We ran HSE06-D3(BJ)//r2SCAN+rVV10 on the reaction Ge2H6(g) → GeH3* + GeH3* (dissociative adsorption; the two halves go to facing atoms of two dimer rows) at whichever two nearby dimer atoms give the lowest path (bare Si and bare Si) on bare Si(001)(2×1) in a four-dimer periodic model (1.18 nm² cell) (remark: not checked against measurements) and found that its ΔE_ads before reaction (negative if bound) is -0.92 eV and its reaction energy at the most stable site found, from separated reactants to product is -2.76 eV.
We ran RPBE//r2SCAN+rVV10 on the reaction O-TaCl4* + H2O → O-TaCl3(OH)* + HCl (co-reactant's ligand exchange; following O-H* + TaCl5 → O-TaCl4* + HCl; the grafted Ta is bonded to one O and one OH of the surface) on hydroxylated (101) surface of α-cristobalite SiO₂, 4.9 OH nm⁻², all single silanols (1.63 nm² cell) (remark: not checked against measurements) and found that its ΔE_ads before reaction (negative if bound) is -0.92 eV, its reaction energy from separated reactants to separated products is -0.26 eV, its reaction energy ΔE, separated reactants → separated products, at the most favorable site found is -0.28 eV, its E(adsorbed products) − E(separated reactants), before desorption is -0.31 eV and its desorption energy of the gaseous product is 0.05 eV.